K₂LaYO₄ (space group P2/m) by SevenNet-0+D3(BJ) (machine-learned potential) -> lowest optical phonon at the zone centre (negative if imaginary) 88.15 cm⁻¹
FeIrNiGa (space group F4̄3m) by DFT-PBEsol -> lowest optical phonon at the zone centre (negative if imaginary) 119.0 cm⁻¹